Simulation summary

[PBEsol] Sc3BiS6 (scandium bismuth sulfide) (P2_1/m, no. 11), (010) surface plane, 5.6 Å film: surface energy = 0.81 J/m²
[r²SCAN+D4] SrCO3 (Ama2, no. 40), (110) surface plane, 8.0 Å film: calculated smallest direct gap = 4.530 eV
[AM05] Nb-Cu compound Nb3Cu2 (I4/mmm, no. 139): density of states within about 0.4 eV of the Fermi level = 0.629 states/eV per atom
[BLYP] Sr4PbS5 (strontium lead sulfide) (I4/m, no. 87), (110) surface plane, 13.3 Å film (remark: doubtful: it includes the strain energy of another functional's geometry): surface energy = 0.57 J/m²
[r2SCAN] Fe-Pt compound Fe2Pt (I4_1/amd, no. 141), (001) surface plane, 16.9 Å film (remark: doubtful): spin polarisation near the Fermi level = -71.65 %
[HSE06] V6Pd3Ni2Ag (C2/m): density of states within about 0.4 eV of the Fermi level = 0.609 states/eV per atom, energy of mixing from V2PdAg and V2PdNi in the P4/mmm structure = 15.27 meV/atom
[vdW-DF2] La-Au-In compound LaAu2In2 (I4/mmm, no. 139), (100) surface plane, 8.7 Å film: density of states within about 0.2 eV of the Fermi level = 0.603 states/eV per atom
[r2SCAN] orthorhombic CsO4I, (001) surface plane, 7.2 Å film: ionization potential = 7.69 eV
[r2SCAN] BiF2Cl, (001)-oriented film, about 14 Å thick (on the ordered crystal's own axes), with H for the outermost F: electron affinity = 3.70 eV
[optB86b-vdW] Sc-Cu-Al-Ga compound Sc2Cu4AlGa5 (Cmmm, no. 65): density of states within about 0.4 eV of the Fermi level = 0.310 states/eV per atom
[GAM] Sr4Cu4Si7Ge (Cm, no. 8) (remark: doubtful: it includes the strain energy of another functional's geometry): energy of mixing from SrCuSi2 and SrCuGe2 in the Cmcm structure = 3.143 meV/atom
[TM] HfGeSi2O8 (Cmm2, no. 35): calculated smallest direct gap = 2.980 eV
[BEEF-vdW] Mo-Pt compound MoPt (P4/mmm, no. 123), (101) surface plane, 11.3 Å film: density of states within about 0.2 eV of the Fermi level = 1.137 states/eV per atom
[PBEsol] BaSrCdAs2 (barium strontium cadmium arsenide) (Cmc2_1, no. 36), (100) surface plane, 9.0 Å film: ionization potential = 3.70 eV
[PBEsol] Ca2CoNiN2 (calcium cobalt nickel nitride) (P4_2/mnm, no. 136), point defect O_{N}, 1 in 8: substitution energy = -2.22 eV
[DD-r²SCANH] K5RbAu2Br4 (potassium rubidium gold bromide) (C2, no. 5): calculated band gap = 5.19 eV
[HSE06] Ba-Sr-Zn-Sn compound BaSrZn2Sn2 (P-3m1, no. 164), (11-20) surface plane, 4.6 Å film: calculated smallest direct gap = 0.835 eV
[SCAN+rVV10] NbMoSi (niobium molybdenum silicide) (Pnma, no. 62), (001) surface plane, 8.0 Å film: calculated band gap = 0.00 eV
[HSE03] Pb2HgO2Cl2 (C2/m, no. 12): calculated smallest direct gap = 3.135 eV
[r2SCAN] Nb-Ir-Co compound Nb2IrCo3 (P6_3/mmc, no. 194), point defect v_{Nb}^{0}, 36-atom cell: spin polarisation near the Fermi level = -13.60 %, largest spin moment on one atom = 1.668 μB
[HSE12s] Nb3B4 (niobium boride) (C2/m, no. 12), point defect Ag_{Nb} (12-fold site), 1 in 15: density of states within about 0.4 eV of the Fermi level = 0.195 states/eV per atom
[r²SCAN+SOC] CdSnPSb (P1, no. 1), point defect Bi_{Sn}, 1 in 10 (remark: doubtful: it includes the strain energy of another functional's geometry): substitution energy = 1.20 eV
[rev-vdW-DF2] RuRh2NiAl4 (P4mm), neutral Rh vacancy (8-fold site), 32-atom cell, from the pure elements (remark: doubtful: it includes the strain energy of another functional's geometry): defect formation energy = 2.43 eV
[r2SCAN] Ti-Mn-Rh compound TiMnRh2 (P4/mmm, no. 123): lattice constant a = 3.093 Å, lattice constant c = 6.048 Å
[HSE06] Ni-Ag-Sn compound Ni2AgSn (Ama2, no. 40), (100) surface plane, 6.6 Å film: work function = 4.48 eV
[SevenNet-0 (machine-learned potential)] Fe-Pt-Pd compound Fe2Pt4Pd3 (C2/m, no. 12): shear modulus (Hill average) = 49.93 GPa, Young's modulus (Hill average) = 137.4 GPa, Poisson's ratio (Hill average) = 0.376, longitudinal speed of sound in a polycrystal = 4.067 km/s, transverse speed of sound in a polycrystal = 1.814 km/s, elastic Debye temperature = 248.6 K
[r²SCAN+D3(BJ)] GaAl2N3 (gallium aluminum nitride) (I-4m2, no. 119), (100) surface plane, 7.8 Å film: ionization potential = 5.66 eV
[PBEsol] Ta-Nb compound Ta2Nb5 (C2/m, no. 12), point defect Ti_{Nb} (next to 9 Nb and 5 Ta), 1 in 20: density of states within about 0.4 eV of the Fermi level = 1.347 states/eV per atom
[EAM (force field)] Mo-Co-Pt compound Mo2Co3Pt4 (C2/m, no. 12): shear modulus (Hill average) = 54.55 GPa, Young's modulus (Hill average) = 151.3 GPa, highest zone-centre vibration of the computed cell = 236.4 cm⁻¹, Poisson's ratio (Hill average) = 0.387, longitudinal speed of sound in a polycrystal = 4.378 km/s, transverse speed of sound in a polycrystal = 1.882 km/s
[r2SCAN] RuNiGe4 (ruthenium nickel germanide) (Fmmm, no. 69), point defect v_{Ge}^{0}, 24-atom cell, from the pure elements: defect formation energy = 1.01 eV
[r2SCAN] Ta2Te3 (tantalum telluride), point defect Cl_{Te} (site 2 of 3) in a sheet, 1 in 18: substitution energy = -1.17 eV
[r2SCAN] Zr-Co-Pt compound Zr4CoPt (P4/mcc, no. 124): energy of formation = -0.51 eV per atom